Simulation summary

When P-site Ge in the core of the 30° P-core Shockley partial in BP (boron phosphide) (space group F-43m, #216) (Burgers vector 1/6⟨112⟩, line along ⟨110⟩, glide plane (111), core structure: glide set, with its core atoms paired along the line, one defect per 12.8 Å of line) is calculated with dielectric-dependent r2SCAN hybrid on r2SCAN geometries (remark: the same calculation in r2SCAN missed its lab check in Si; includes the potential of a charged line, which depends on the cell), the Eb to the dislocation (q = -1, Eb > 0 attractive) is 0.95 eV.
When substitutional Rh on the Si site at a perfect 60° dislocation in Si (silicon) (space group Fd-3m, #227) (Burgers vector 1/2⟨110⟩, line along ⟨110⟩, glide plane (111), core structure: glide set, with a 5/7 ring and its core atoms paired along the line, one defect per 15.4 Å of line) is calculated with HSE06 on r2SCAN geometries (remark: the same calculation in r2SCAN missed its lab check), the defect–dislocation interaction energy, attraction counted as positive, Fermi energy 0.23 eV above the valence band edge is 0.94 eV and the defect–dislocation interaction energy, attraction counted as positive, Fermi energy 0.73 eV above the valence band edge is 1.49 eV.